the reaction SiH3OH* → SiH3* + OH* on Mo(110)
functional: harmonic transition-state theory on rev-vdW-DF2
remark: this method missed its lab check on barriers; it probably has a faster way to split
log10 kf(200 °C) in s⁻¹: 6.1
log10 kf(300 °C) in s⁻¹: 7.2
log10 kf(400 °C) in s⁻¹: 8.0
log10 of the reverse rate constant in s⁻¹ at 300 °C, per site at unit coverages: 4.6
log10 of the fraction of gas-phase collisions with the surface that lead to reaction at 300 °C: 0.0